{"formula": "Cu₂CdCl₄", "sg": "P4̄2m", "xc": "PBEsol0", "calculated lowest direct band-gap energy E_dir [eV]": 3.102}
{"formula": "Sb4TeSe5", "sg": "Cm", "xc": "BEEF-vdW", "cell volume per atom [Å³ per atom]": 30.7}
{"formula": "GeSi₃", "sg": "Pmma", "case": "-1% axial strain in the [100] direction", "xc": "r2SCAN meta-GGA", "unit cell dimension a [Å]": 3.847, "lattice constant b [Å]": 3.890, "lattice constant c [Å]": 11.01, "theoretical density [g/cm^3]": 3.163, "avg. NN distance rNN [Å]": 2.363, "shortest Si–neighbor distance in the first coordination shell [Å]": 2.353}
{"formula": "TaNiSi", "sg": "F4̄3m", "case": "under biaxial strain of +1% in the (001) plane", "xc": "HSE06 hybrid DFT", "frequency of the lowest Γ-point optical mode (negative values denote imaginary frequencies) [1/cm]": 231.9}
{"formula": "TiRh₂Zn", "sg": "P4/mmm", "xc": "PBEsol+DMFT", "largest screened d-shell local moment in the paramagnetic phase [μB]": 0.084, "maximum instantaneous local moment of a d shell [μB]": 1.532, "quasiparticle mass enhancement": 1.118}
{"formula": "ZrRhNiIn", "sg": "F4̄3m", "xc": "r2SCAN-L", "calculated bandgap energy [eV]": 0.00}
{"formula": "CaSr₂Sb₂", "sg": "P3̄m1", "xc": "DFT-LDA", "remark": "without LO-TO splitting", "maximum zone-center phonon frequency (no LO-TO splitting) [1/cm]": 149}
{"formula": "Ru4PdSi5", "sg": "P4/mmm", "xc": "r2SCAN meta-GGA", "calculated bandgap energy [eV]": 0.00}
{"formula": "SnPbGe₂", "sg": "Pmc2₁", "case": "under biaxial strain of +0.8% in the (001) plane", "xc": "r2SCAN meta-GGA", "frequency of the lowest Γ-point optical mode (negative values denote imaginary frequencies) [1/cm]": 29.20}
{"formula": "TiMo₂SiC₄", "sg": "P3m1", "xc": "SevenNet-l3i5 (machine-learned potential)", "remark": "doubtful: it relaxed to a cell whose proportions differ from the given one's by over 8%", "cell volume per atom [Å³ per atom]": 12.4}
{"formula": "Mg₂CdS₂Se", "sg": "Cmc2₁", "xc": "GGA-PBEsol", "ΔEf [eV per atom]": -1.12}
{"formula": "Fe₃Ga", "sg": "Immm", "xc": "LDA (VWN)", "total magnetic moment per atom [μ_B/atom]": 1.65}
{"formula": "CuAlTe₂", "sg": "Pm", "case": "under 2 GPa", "xc": "rev-vdW-DF2+U", "remark": "doubtful", "frequency of the lowest Γ-point optical mode (negative values denote imaginary frequencies) [1/cm]": 39.00}
{"formula": "HgGa₄Bi₄Te", "sg": "R3m", "xc": "PET-OMat-S (machine-learned potential)", "frequency of the lowest Γ-point optical mode (negative values denote imaginary frequencies) [1/cm]": 18.23}
{"formula": "Al2Pd3Zn", "sg": "P4/mmm", "case": "on the lattice of Mg2Pd3Zn", "xc": "N12", "remark": "without LO-TO splitting", "maximum zone-center phonon frequency (no LO-TO splitting) [1/cm]": 249}
{"formula": "Sr₂SbSnAs", "sg": "P2₁/m", "xc": "evGW@r2SCAN", "calculated bandgap energy [eV]": 0.97}